According to r2SCAN on HSE06 geometries, the Nb_{Zr}–Si_{Zr} center in monoclinic zirconium dioxide (charge -1, spin 1, about C1 symmetry, nucleus: Si with 4 O at 1.65 to 1.69 Å, part of the defect, 3.6 Å from the atom with the most spin) (remark: the isotropic part lacks core polarization) has an isotropic HFCC of ²⁹Si of -10.8 MHz and an axial component b of the ²⁹Si hyperfine tensor (A∥ = a + 2b) of -0.54 MHz. At the DFT-LDA level, anatase TiO2 co-doped with 2 Zn and 4 Sb on Ti sites per 12 formula units (lowest arrangement found, stress-free, space group Cc, the ideal anatase cell's axes a ≤ b, single domain at 0 K and fixed strain) (remark: the same calculation in r2SCAN+rVV10 missed its lab check) shows a secant permittivity along b between ±1 MV/cm of 28.9, an electric-field-induced polarisation at 1 MV/cm along the stiffer of +b and −b of 2.46 μC/cm², an energy stored per unit volume in a 1 MV/cm field along the stiffer of the ±b directions of 1.23 J/cm³, an induced polarization ΔP at E = 1 MV/cm in the more polarizable sense of b of 2.47 μC/cm² and a Wst (1 MV/cm, E ∥ b, softer sense) of 1.24 J/cm³. According to r2SCAN meta-GGA, dissolved Fe in purple gold [Fm-3m] (element-rich limits at μi = μi(pure element) or where a vacancy formation energy reaches zero, other compounds neglected) (remark: this method missed its lab check; this route is in doubt) has a Q (V_Al mechanism, equilibrium, Au-rich, from the most stable site) of 2.13 eV and an Al-rich equilibrium activation enthalpy of diffusion via V_Al, with its most stable site as the zero of energy of 4.39 eV. At the DD-r2SCAN level, the N_{O}–N_{O} center in rhombohedral perovskite LAO (lowest-energy configuration for each charge state) (remark: rough, as the host's stress is far from linear; not checked against measurements) shows an Ω_rel for q = +2 with EF at the valence-band maximum of 9.9 Å3 and a relaxation volume for q = +2, EF at the CBM of 7.3 Å3.